Simulation summary

Zn6Ga10Ge9N26 (P3) by a search for hops corrected in HSE06 (with a learned potential, which alone relaxed some or all structures) → E_m (Cu_i, lowest-barrier path, HSE06) 4.48 eV
cubic lutetium pyrosilicate (Fd-3m), ion: Cu, by: interstitial, directions: 1 by a search for hops corrected in HSE06 (with a learned potential, which alone relaxed some or all structures) → E_m (Cu_i, lowest-barrier path, HSE06) 2.08 eV
trigonal Ta4Ba5O15 (P-3m1), ion: Cu, by: interstitial, directions: 1 by HSE06 (on a learned potential's structures, which DFT didn't relax again where its forces were small, with any size correction from that potential's own relaxations, and in HSE06's lattice) → E_m (Cu_i, lowest-barrier path, HSE06) 1.51 eV
rhombohedral Pt3NiZnO8 (R-3m), ion: Cu, by: interstitial, directions: 1 by a search for hops corrected in HSE06 (with a learned potential, which alone relaxed some or all structures) → E_m (Cu_i, lowest-barrier path, HSE06) 0.71 eV
Mg6TiO8 (P4332) by HSE06 (on a learned potential's structures, which DFT didn't relax again where its forces were small, with any size correction from that potential's own relaxations, and in HSE06's lattice) (remark: here with no correction for the supercell's size) → E_m (Cu_i, lowest-barrier path, HSE06) 4.65 eV
rhombohedral Ti6Al6Mg11O32 (R-3m), ion: Cu, by: interstitial, directions: 1 by HSE06 (on a learned potential's structures, which DFT didn't relax again where its forces were small, with any size correction from that potential's own relaxations, and in HSE06's lattice) → E_m (Cu_i, lowest-barrier path, HSE06) 2.39 eV
SrSi4O9 (P-6c2), ion: Cu, by: interstitial, directions: 1 by a search for hops corrected in HSE06 (with a learned potential, which alone relaxed some or all structures) → E_m (Cu_i, lowest-barrier path, HSE06) 1.44 eV
orthorhombic cesium zirconate (Cmcm), ion: Cu, by: interstitial, directions: 1 by HSE06 (on a learned potential's structures, which DFT didn't relax again where its forces were small, with any size correction from that potential's own relaxations, and in HSE06's lattice) (remark: here with no correction for the supercell's size) → E_m (Cu_i, lowest-barrier path, HSE06) 1.02 eV
orthorhombic TiGd2O5 (Pnma) by HSE06 (on a learned potential's structures, which DFT didn't relax again where its forces were small, with any size correction from that potential's own relaxations, and in HSE06's lattice) → E_m (Cu_i, lowest-barrier path, HSE06) 0.17 eV
Lu2Mg3O6 (C2/m), ion: Cu, by: interstitial, directions: 1 by a search for hops corrected in HSE06 (with a learned potential, which alone relaxed some or all structures) → E_m (Cu_i, lowest-barrier path, HSE06) 3.87 eV
cubic Zr2Ac2O7 (Fd-3m), ion: Cu, by: interstitial, directions: 1 by HSE06 (on a learned potential's structures, which DFT didn't relax again where its forces were small, with any size correction from that potential's own relaxations, and in HSE06's lattice) → E_m (Cu_i, lowest-barrier path, HSE06) 1.65 eV
tetragonal Y3Si6N11 (P4bm), ion: Cu, by: interstitial, directions: 1 by HSE06 (on a learned potential's structures, which DFT didn't relax again where its forces were small, with any size correction from that potential's own relaxations, and in HSE06's lattice) → E_m (Cu_i, lowest-barrier path, HSE06) 3.13 eV
rhombohedral FeMg2BiO6 (R3) by HSE06 (on a learned potential's structures, which DFT didn't relax again where its forces were small, with any size correction from that potential's own relaxations, and in HSE06's lattice) (remark: here with no correction for the supercell's size) → E_m (Cu_i, lowest-barrier path, HSE06) 1.01 eV
Mn6TiO8 (Fm-3m), ion: Cu, by: interstitial, directions: 1 by HSE06 (on a learned potential's structures, which DFT didn't relax again where its forces were small, with any size correction from that potential's own relaxations, and in HSE06's lattice) → E_m (Cu_i, lowest-barrier path, HSE06) 3.59 eV
α-gallium oxide (R-3c), ion: Cu, by: interstitial, directions: 1 by HSE06 (on a learned potential's structures, which DFT didn't relax again where its forces were small, with any size correction from that potential's own relaxations, and in HSE06's lattice) → E_m (Cu_i, lowest-barrier path, HSE06) 1.40 eV
Sr2ZnO3 (C2/c) by HSE06 (on a learned potential's structures, which DFT didn't relax again where its forces were small, with any size correction from that potential's own relaxations, and in HSE06's lattice) (remark: here with no correction for the supercell's size) → E_m (Cu_i, lowest-barrier path, HSE06) 0.84 eV
CoAl3O6 (R3), ion: Cu, by: interstitial, directions: 1 by a search for hops corrected in HSE06 (with a learned potential, which alone relaxed some or all structures) → E_m (Cu_i, lowest-barrier path, HSE06) 1.87 eV
tetragonal Al18Zn5O32 (P-42m), ion: Cu, by: interstitial, directions: 1 by HSE06 (on a learned potential's structures, which DFT didn't relax again where its forces were small, with any size correction from that potential's own relaxations, and in HSE06's lattice) → E_m (Cu_i, lowest-barrier path, HSE06) 5.75 eV
cubic Rh2Ce2O7 (Fd-3m), ion: Cu, by: interstitial, directions: 1 by a search for hops corrected in HSE06 (with a learned potential, which alone relaxed some or all structures) → E_m (Cu_i, lowest-barrier path, HSE06) 1.00 eV
orthorhombic CdV2O6H2 (Pnma), ion: Cu, by: interstitial, directions: 1 by a search for hops corrected in HSE06 (with a learned potential, which alone relaxed some or all structures) (remark: here with no correction for the supercell's size) → E_m (Cu_i, lowest-barrier path, HSE06) 0.79 eV
rhombohedral cobalt metasilicate (R-3), ion: Cu, by: interstitial, directions: 1 by a search for hops corrected in HSE06 (with a learned potential, which alone relaxed some or all structures) → E_m (Cu_i, lowest-barrier path, HSE06) 0.96 eV
AcBiAl2O6 (Pmc21) by HSE06 (on a learned potential's structures, which DFT didn't relax again where its forces were small, with any size correction from that potential's own relaxations, and in HSE06's lattice) → E_m (Cu_i, lowest-barrier path, HSE06) 1.74 eV
monoclinic LaP2O2N3 (P21/c), ion: Cu, by: interstitial, directions: 1 by a search for hops corrected in HSE06 (with a learned potential, which alone relaxed some or all structures) → E_m (Cu_i, lowest-barrier path, HSE06) 2.56 eV
triclinic V2Ni6O9 (P-1) by HSE06 (on a learned potential's structures, which DFT didn't relax again where its forces were small, with any size correction from that potential's own relaxations, and in HSE06's lattice) → E_m (Cu_i, lowest-barrier path, HSE06) 4.51 eV
monoclinic zinc pyrovanadate (P21/c), ion: Cu, by: interstitial, directions: 1 by a search for hops corrected in HSE06 (with a learned potential, which alone relaxed some or all structures) → E_m (Cu_i, lowest-barrier path, HSE06) 0.82 eV
hexagonal Be3BaO4 (P-62c), ion: Cu, by: interstitial, directions: 1 by a search for hops corrected in HSE06 (with a learned potential, which alone relaxed some or all structures) → E_m (Cu_i, lowest-barrier path, HSE06) 1.58 eV
GaCr(BO3)2 (R-3) by HSE06 (on a learned potential's structures, which DFT didn't relax again where its forces were small, with any size correction from that potential's own relaxations, and in HSE06's lattice) (remark: here with no correction for the supercell's size) → E_m (Cu_i, lowest-barrier path, HSE06) 0.73 eV
hexagonal yttrium indium oxide (P63cm), ion: Cu, by: interstitial, directions: 1 by a search for hops corrected in HSE06 (with a learned potential, which alone relaxed some or all structures) → E_m (Cu_i, lowest-barrier path, HSE06) 0.72 eV
rhombohedral Nb6Si2O11 (R-3m) by a search for hops corrected in HSE06 (with a learned potential, which alone relaxed some or all structures) → E_m (Cu_i, lowest-barrier path, HSE06) 0.74 eV
Mg3WO6 (Ia-3), ion: Cu, by: interstitial, directions: 1 by HSE06 (on a learned potential's structures, which DFT didn't relax again where its forces were small, with any size correction from that potential's own relaxations, and in HSE06's lattice) → E_m (Cu_i, lowest-barrier path, HSE06) 0.64 eV
trigonal AlRbGeO4 (P31c), ion: Cu, by: interstitial, directions: 1 by a search for hops corrected in HSE06 (with a learned potential, which alone relaxed some or all structures) (remark: here with no correction for the supercell's size) → E_m (Cu_i, lowest-barrier path, HSE06) 1.02 eV
rhombohedral LiSbB2O6 (R-3), ion: Cu, by: interstitial, directions: 1 by HSE06 (on a learned potential's structures, which DFT didn't relax again where its forces were small, with any size correction from that potential's own relaxations, and in HSE06's lattice) → E_m (Cu_i, lowest-barrier path, HSE06) 0.54 eV